We ran HSE06 on r2SCAN geometries on an O atom (bonded to 2 Ga at 1.79 to 1.82 Å) in amorphous oxide of Ga and Zn in the atomic ratio 2:1 (defect-free, quenched sample 4) (remark: such values missed their lab check; a learned potential made the glass) and found that its ¹⁷O C_Q is 5.53 MHz.

We ran HISS on Ga on As's site next to a vacancy of As in zinc-blende GaAs (F-43m) (net spin 1 μB at charge -2 and 0 μB at charge -3, in a metastable form at charge -2) (remark: one charge is never the lowest (negative U); the same atoms are lower as another defect; such barriers missed their lab check, and real ones can be far lower) and found that its electron capture barrier E_b (classical, CCD, initial charge state q = -2) is 0.08 eV, its Marcus barrier for electron capture in charge state -2 is 0.13 eV and its Marcus barrier for valence-band hole capture by the -3 charge state is 0.74 eV.

When an In-for-Ga substitution paired with a Zr-for-Ga substitution in β-gallium sesquioxide (charge +1, on the Ga site with 6 O at 1.94 to 2.07 Å, atom: In with 6 O at 2.06 to 2.23 Å, part of the defect) is calculated with r2SCAN ΔSCF (remark: such values missed their lab check, which had only other elements), the In 3d core-level shift with respect to In_Ga in the 0 charge state is 0.41 eV, the initial-state In 3d binding-energy shift with respect to the In_Ga defect with charge 0 is 0.42 eV and the final-state component of the In 3d CLS (vs. In_Ga with q = 0) is -0.01 eV.

When an In atom (bonded to 6 O at 2.10 to 2.38 Å) in amorphous In-Ga-Zn-O (In:Ga:Zn = 1:3:2) (defect-free, quenched sample 8) is calculated with DFT-r2SCAN (remark: such values missed their lab check, which had only other elements; a learned potential made the glass), the indium-115 quadrupolar coupling C_Q is -148 MHz and the quadrupolar asymmetry parameter η_Q is 0.25.

We ran r2SCAN+rVV10 on initially bare GaN(10-10), after adsorbing 4.1 H per nm² (0.99 nm² cell) and found that its mean Bader charge before modification of surface Ga bonded to 1 H of the added atoms is 1.55 e, its mean net atomic charge (Bader) after modification, surface Ga with 1 added H neighbors is 1.52 e, its mean d(Ga–N) of intact back bonds, pre-modification, surface Ga receiving 1 added H is 1.867 angstrom and its average length of the unbroken Ga–N back bonds after surface modification, for surface Ga atoms with 1 added H attached is 1.962 angstrom.

When a Zn atom (bonded to 4 O at 1.89 to 2.12 Å) in amorphous oxide of In and Zn in the atomic ratio 5:1 (defect-free, quenched sample 5) is calculated with HSE06 on r2SCAN geometries (remark: such values missed their lab check; a learned potential made the glass; the sign means little, as η is near 1), the nuclear quadrupole coupling constant C_Q of ⁶⁷Zn is -15.5 MHz.

We ran DD-r2SCAN on substitutional Cd in cubic diamond (carbon) (net spin 1 μB at charge -1 and 0 μB at charge -2) (remark: such values missed their lab check) and found that its vertical PL energy, conduction band electron captured by the defect at q = -1 is 1.82 eV, its vertical photoionisation energy for electron release from charge state -2 is 2.04 eV, its vertical optical emission energy, defect to valence band, charge -2 before capture is 3.55 eV and its vertical valence-band-to-defect transition energy, initial charge -1 is 3.76 eV.

We ran HISS on substitutional Al paired with substitutional B in elemental silicon-I (net spin 1 μB at charge -1 and 0 μB at charge -2) (remark: the pair isn't bound at some charges; such values missed their lab check) and found that its reorganization energy in charge state -1, from the optimized geometry of charge state -2 is 0.19 eV, its Huang-Rhys parameter for charge state -1, from the relaxed geometry of charge state -2 is 5.6, its energy of the effective phonon mode at charge -1, 1D configuration coordinate for the -1/-2 transition is 34 meV, its reorganization energy in charge state -2, from the optimized geometry of charge state -1 is 0.25 eV, its Huang-Rhys parameter for charge state -2, from the relaxed geometry of charge state -1 is 5.6 and its energy of the effective phonon mode at charge -2, 1D configuration coordinate for the -1/-2 transition is 45 meV.

We ran DFT-HSE06 on a C-for-O substitution in baddeleyite (zirconium(IV) oxide) (on the O site with 3 Zr neighbours at a mean 2.09 Å, net spin 1 μB at charge +3 and 2 μB at charge +2) (remark: it has rearranged away from the named sites; one charge is never the lowest (negative U); the spin is unsure; such energies were too low in their lab check) and found that its vertical photoionisation energy for electron release from charge state +2 is 4.27 eV.

We ran r2SCAN+rVV10 on one NO molecule in organosilicate glass (SiCOH) with one methyl group to each Si (modelled as Si22C22O33H66) (at one cell's lowest site, centred 2.64 Å from the nearest atom of the undisturbed glass, closest contact N to H 2.49 Å, at rest) (remark: the glass is a bond-switching model; the search can miss sites where the gas takes an electron or reacts) and found that its guest harm. vib. freq. (highest, glass fixed) is 1980 cm-1, its rigid-host harmonic frequency ω of guest mode 2 (in descending order of frequency) is 130 cm-1, its 3rd highest harmonic vibrational wavenumber of the guest in the rigid glass is 90 cm-1, its 4th highest harmonic normal-mode frequency of the gas species with the glass network fixed is 70 cm-1, its 5th highest harmonic normal-mode frequency of the gas species with the glass network fixed is 60 cm-1 and its 6th highest harmonic normal-mode frequency of the gas species with the glass network fixed is 40 cm-1.

We ran LAK with a full core hole on r2SCAN geometries on an O atom (neighbours Ga at 1.84 Å (which has 4 O), In at 2.08 Å (5 O), In at 2.19 Å (5 O); 2.13 Å from the defect) at an O vacancy (charge +2; the missing O was bonded to 2 In and 1 Ga; nearest metals Ga at 2.0 Å, In at 2.3 Å, In at 2.6 Å, Ga at 2.9 Å and Ga at 3.7 Å) in amorphous oxide of In and Ga in the atomic ratio 2:1 (1 eV broadening, energy scale calibrated to ZnO's measured peak) (remark: such values missed their lab check; a learned potential made the glass) and found that its photon energy at which the O K-edge absorption cross section first reaches 0.25 Mb is 531.62 eV, its O K-edge XAS centroid (528–548 eV) is 538.25 eV, its energy position of peak 1 of 3 in the O K-edge X-ray absorption near-edge structure is 534.4 eV, its absorption peak position E_peak at the O K edge (peak 2 of 3) is 537.8 eV and its energy of the 3rd of 3 peaks in the O K-edge XAS spectrum is 543.9 eV.

We ran r2SCAN+rVV10 on an N atom (in a molecule with no bond to the surface; bonded to 2 H and N; accepting an H bond from O) of intact adsorbed MeNHNH2 on (101)-oriented α-cristobalite SiO2 with a single-silanol surface concentration of 4.9 × 10¹⁴ cm⁻² (coverage 0.61 per nm²) and found that its shortest N–H bond length is 1.01 angstrom, its d_max(N–H) is 1.02 angstrom, its d(N–N) is 1.43 angstrom, its H···acceptor distance of the hydrogen bond accepted from O is 1.73 angstrom and its height z (z = 0 at the top heavy atom of the adsorbate-free surface) is 1.7 angstrom.

When a Ga atom (bonded to 4 O; 3.78 Å from the defect) at an O vacancy holding two H (charge +2; as one H on metal and a hydroxyl; the missing O was bonded to 4 Zn; nearest metals Zn at 1.8 Å, Zn at 1.9 Å, Zn at 2.1 Å, Zn at 2.4 Å and Zn at 3.4 Å) in amorphous oxide of Ga and Zn in the atomic ratio 1:2 is calculated with DFT-r2SCAN (remark: such values missed their lab check; a learned potential made the glass), the ⁷¹Ga quadrupole coupling constant (C_Q) is 22.0 MHz and the quadrupolar asymmetry parameter η_Q is 0.38.

When an O atom (neighbours In at 2.12 Å (which has 5 O), In at 2.13 Å (5 O), In at 2.16 Å (4 O); 2.64 Å from the defect) at interstitial H (charge -1; as H on metal; nearest metals In at 1.9 Å, In at 2.0 Å, In at 2.8 Å, In at 3.0 Å and In at 3.3 Å) in amorphous In2O3 (a-In2O3) is calculated with DFT-r2SCAN (remark: not checked against measurements; a learned potential made the glass; usually not the lowest form at this charge; without the cell's charged background, about 0.2 eV higher per unit of positive charge; with the core hole its sign may differ), the initial-state O 1s core-level binding energy shift relative to the O average in the defect-free film is -0.46 eV and the initial-state chemical shift of the O 1s XPS binding energy from the same atom's defect-free value is -0.83 eV.

When a near-interface N–H complex (N on the Si site) in HfO2/Si(001) (2.1 Å into the Si from interface 1, the upper (001) face of Si against HfO2) is calculated with DFT-r2SCAN (remark: one site in one model; this method missed its lab check), the equilibrium Si-H bond length, charge state 0 is 1.490 angstrom, the harmonic Si–H stretching wavenumber in charge state 0 is 2121 cm-1, the anharmonic Si–H stretching frequency, charge state 0 is 2029 cm-1, the harmonic ω(Si-D) at charge state 0 is 1526 cm-1 and the Si-D local vibrational mode (LVM) frequency with anharmonic correction, charge state 0 is 1478 cm-1.

When gaseous CoH(iPr-amd)⁺ (quintet, cation of: (N,N'-diisopropylacetamidinato)hydridocobalt) is calculated with r2SCAN-D4//ωB97X-D3(BJ) (remark: the singlet is spin-contaminated, so the true gap may differ much; a ground state's spin is unsure), the singlet–quintet electronic energy gap, E(singlet) − E(quintet) is 0.28 eV.

When the aqueous cleavage of the Zr-O bond of Zr(OSiH3)2(OH)-OSiH3 (a cluster model of a silicate of Zr) by HCl (3 further explicit waters, etchant at 1 mol/L, its parts already together, a path on which the metal first binds the new group) is calculated with r2SCAN-D4/SMD//B3LYP-D4 (remark: this method missed its lab check; includes the metal's uptake of water; the metal may hold too few waters; forms with a further bridge, which can be much lower, were left out), the ΔG of the reactant complex vs. separated reactants (25 °C) is -63.8 kJ mol⁻¹, the free energy of the Zr–Cl bond-forming transition state TS1 relative to the isolated reactants at 25 °C is -20.4 kJ mol⁻¹, the free energy of intermediate 1 (bond not yet cleaved, new ligand other than water bound to the metal) at 25 °C with respect to the separated reactants is -59.5 kJ mol⁻¹, the TS2 free energy vs. free reactants (3 H transfers, 25 °C) is -21.9 kJ mol⁻¹, the Gibbs free energy of the second intermediate (bond intact, new non-water ligand on the metal) relative to the separated reactants at 25 °C is -29.4 kJ mol⁻¹ and the free energy at 25 °C of the third activated complex (cleavage of the Zr-O bond) with the separated reactants taken as zero is -1.5 kJ mol⁻¹.

We ran ωB97M-V/SMD//B3LYP-D4 on H3PO4-mediated Si–N bond hydrolysis in SiF3–NHCH3 (SiCN cluster model) in water (3 further explicit waters, etchant at 1 mol/L, associative path) (remark: this method missed its lab check; ωB97M-V's Si-N barriers are far below those from measured etch rates) and found that its Gibbs energy of activation at 25 °C taken as the largest increase from the reactants or any preceding minimum is 61.8 kJ mol⁻¹ and its log10 of the Eyring rate constant per bond (s⁻¹) at 25 °C and 1 M etchant is 2.0.

We ran r2SCAN+rVV10 on isolated Nb atom on free-standing monolayer 1H-MoS2 with one Re-for-Mo substitution (where it lands, in a periodic sheet of 81 atoms) and found that its ε_HOMO relative to E_vac on the atom's side is -4.55 eV and its LUMO energy relative to the vacuum level on the atom's side is -4.05 eV.

When Mn on Si's site in zinc-blende SiGe (F-43m) (an ordered alloy, charge +1, spin 1, about Td symmetry, nucleus: Si with 4 Ge at 2.40 Å, 5.55 Å from the atom with the most spin, mean of 6 alike) is calculated with DFT-HSE06 (remark: may be spin-contaminated; the isotropic part lacks core polarization), the A_iso(²⁹Si) is -0.66 MHz and the A_dip(²⁹Si) (A∥ = A_iso + 2A_dip) is -0.25 MHz.

When the etch step (*N)2(*NH)SiCl + HF(g) + HF(g) → (*N)2SiClF + *NH2 + HF(g) (HF breaking the Si-N back bond (to *NH), with a second HF as the proton's relay) on Cl/NH-terminated β-Si3N4(0001) (6.0 Cl/nm², 6.0 NH/nm²) (1.50 nm² cell) is calculated with r2SCAN+rVV10 (remark: one edge is a state of the slab's back; the path runs on past a lower adduct), the theoretical gap between the highest occupied and lowest unoccupied levels of the thin slab, surface states included, after the step and loss of any gaseous product is 4.59 eV.

When a free-standing 0.71 nm thick (0001) film of WC (P-6m2) (5 atomic layers, both faces W-terminated, with 6.8 F atoms/nm² adsorbed in an ordered layer on the top face, 300 K, current along [1-100]) is calculated with DFT-r2SCAN (remark: not checked against measurements), the ballistic conductance per unit width at E − E_F = -0.2 eV is 4.30 G₀/nm, the ballistic conductance per unit width at E − E_F = -0.1 eV is 4.45 G₀/nm, the ballistic conductance per unit width at E − E_F = +0.1 eV is 5.16 G₀/nm and the ballistic conductance per unit width at E − E_F = +0.2 eV is 4.19 G₀/nm.

When a free-standing (100) slab, 1.28 nm thick, of nickel monosilicide (Pnma) (20 atomic layers, both faces Si-terminated and cut 0.87 Å above the next Ni layer, with 5.4 O atoms/nm² adsorbed in an ordered layer on the top face, 300 K, current along [010], by projection on atomic spheres) is calculated with DFT-r2SCAN, the fraction of the ballistic conductance carried by layer 6 from the top (Ni) is 5.8 %, the fraction of the ballistic conductance carried by layer 7 from the top (Ni) is 5.9 %, the fraction of the ballistic conductance carried by layer 8 from the top (Si) is 1.6 %, the fraction of the ballistic conductance carried by layer 9 from the top (Si) is 1.5 %, the fraction of the ballistic conductance carried by layer 10 from the top (Ni) is 6.8 % and the fraction of the ballistic conductance carried by layer 11 from the top (Ni) is 6.8 %.

When an O atom (bonded to 1 In, 1 Ga and 1 Zn; 1.73 Å from the defect) at an O vacancy holding two H (charge 0; as one H on metal and a hydroxyl; the missing O was bonded to 3 In; nearest metals In at 2.0 Å, In at 2.2 Å, In at 2.3 Å, Zn at 3.0 Å and In at 3.2 Å) in amorphous InGaZnO4 (a-InGaZnO4) is calculated with LAK on r2SCAN geometries (remark: such values missed their lab check; a learned potential made the glass; includes a lasting rearrangement of the glass; the sign means little, as η is near 1), the ¹⁷O C_Q is 3.40 MHz.

We ran DFT-r2SCAN on a Zn atom (bonded to 4 O; 3.59 Å from the defect) at an O vacancy with one H 2.2 Å away (charge -1; as H on metal; the missing O was bonded to 2 In and 1 Zn; the metals nearest to the vacant site are Zn at 1.7 Å, In at 1.7 Å, In at 1.9 Å, Zn at 3.1 Å and Zn at 3.5 Å) in amorphous oxide of In and Zn in the atomic ratio 1:1 (remark: such values missed their lab check; a learned potential made the glass; it may ionize in a larger cell; metals trap two of the electrons, and in HSE06 such forms are almost never as stable as charge +1) and found that its nuclear quadrupole coupling constant C_Q of ⁶⁷Zn is -20.7 MHz and its quadrupolar asymmetry parameter η_Q is 0.48.

When the solution-phase reaction HF + GeH(OH)(SiH3)2 → H2O + GeHF(SiH3)2 (solvent: water) (undissociated molecules at 1 mol/L in pure water, no explicit solvent) is calculated with ωB97M-V/SMD//B3LYP-D4 (remark: checked against only a few measurements; the continuum hydrates HF too weakly), the free-energy change ΔG from reactants to products at 25 °C is -32.4 kJ mol⁻¹ and the ΔE_rxn (electronic) is -40.1 kJ mol⁻¹.

We ran ωB97M-V/C-PCM//B3LYP-D4 on the aqueous oxidation of the Ge-Si bond of Ge(OH)2-Si on an edge of a ten-atom cage cut from silicon and capped with H, as on a (100) face, with Si elsewhere (a cluster model of SiGe) by peracetic acid (3 further explicit waters, etchant at 1 mol/L, multistep oxidation) (remark: this method missed its lab check) and found that its ΔG of the reactant complex vs. separated reactants (25 °C) is 11.9 kJ mol⁻¹, its free energy of the Si–O bond-forming transition state TS1 relative to the isolated reactants at 25 °C is 104.7 kJ mol⁻¹, its G(intermediate) − G(separated reactants) with the bond still intact at 25 °C is 78.3 kJ mol⁻¹, its Gibbs energy of the second transition state relative to the separated reactants (Ge-O forms, Ge-Si breaks and O-O breaks, 25 °C) is 83.5 kJ/mol and its relative Gibbs energy of the post-reaction complex (25 °C, separated reactants as zero) is -424.1 kJ mol⁻¹.

We ran harmonic transition-state theory on rev-vdW-DF2 on MoOCl4* → MoCl4* + O* on H-precovered, Si-terminated Mo3Si(110) (14.8 H/nm²) (1.35 nm² cell) (remark: this method missed its lab check on clean surfaces' barriers; the saddle has no imaginary mode on a rigid slab; the layer rearranges into a higher form than its reference, and a lower one may exist; any barrier to entering the layer is left out; the saddle is mainly another motion than the bond's breaking; may be too fast, as any rise to the separated fragments isn't counted) and found that its log₁₀ of the reaction probability per gas-surface collision at 300 °C, without blocking by the layer is 0.0.

When vanadium (V, which isn't a vacancy) on Si's site next to interstitial F in 4H-SiC (P63mc) (4H polytype, charge +1, spin 1/2, on the quasi-cubic site of Si, about C1 symmetry, nucleus: Si with 4 C at 1.87 to 1.89 Å, 3.22 Å from the atom with the most spin) is calculated with r2SCAN on HSE06 geometries, the net unpaired spin inside the atomic Voronoi polyhedron is 0.003 electrons.

We ran r2SCAN+rVV10 on the W monomer at an A step (square microfacet) on Zn(0001) (remark: this method missed its lab check on barriers; the adatom is metastable, as it's lower once it enters or rearranges the surface; the adatom is partly embedded, or the surface buckles under it; probably depends on the cell's size) and found that its barrier to adatom hopping along the ascending step edge, on the lower terrace side is 1.105 eV.

We ran DFT-r2SCAN on Zn interstitial in a-Na2Si2O5 (charge +2, mean over cells) (remark: a learned potential made the glass) and found that its Q_Bader(Zn) at the initial minimum of the migration path is 1.33 e, its total magnetization at the starting point of the migration path is 0.0 μB, its distance from Zn to its nearest atom at the start of migration is 1.88 angstrom and its initial-state strain energy of the glass matrix for migration is 3.50 eV.

We ran BEEF-vdW on rev-vdW-DF2 geometries on an ordered monolayer of the phosphonic acid C11H25O3P (R-PO(OH)2 → RPO3H* + ½ H2, R = undecyl) on bare RuAl(110) (3.19 molecules per nm², 2 per cell) (remark: this kind of calculation missed its lab check; r2SCAN+rVV10's magnetism here may be an artefact; such changes were mostly too negative) and found that its work function difference (coated minus uncoated) is -1.39 eV.